Calculated properties

1. monoclinic V4CuLiO12 in #5: r2SCAN site-projected magnetic moment of Cu 1.04 Bohr magnetons
2. orthorhombic AlSrH5 in #57: r2SCAN electron occupation of the 3p subshell per aluminum atom 2.1, barycentre of the filled part of the Al 3p band referenced to the valence band edge E_v -3.13 eV, electron occupation of the 1s subshell per hydrogen atom 1.3, barycentre of the filled part of the H 1s band referenced to the valence band edge E_v -2.39 eV
3. tetragonal PuPdK2O6 in #139: r2SCAN average volume per atom 15.2 Å³/atom
4. Ba2PtIn2 in C2/m: r2SCAN barium 5d density of states at the Fermi energy per eV per barium atom 0.60, platinum 5d density of states at the Fermi energy per eV per platinum atom 0.25, indium 5s density of states at the Fermi energy per eV per indium atom 0.042, indium 5p density of states at the Fermi energy per eV per indium atom 0.81